{"formula": "F2 Ra1", "sg": "Fm-3m", "xc": "the RPA on a second structure type (on r2SCAN's orbitals)", "relative energy of the rutile form by the RPA [meV per atom]": 154, "absolute RPA energy difference from the rutile form [meV per atom]": 154}